Simulation summary

## silicon (Si), gallium on a lattice site next to fluorine at an interstitial site, charge 0, C1 symmetry, local vibrational mode: the only one, mainly a stretch of Si-F
RPBE at r²SCAN's lattice results
harmonic frequency calculated in the 64-atom host supercell with one k-point: 686 cm⁻¹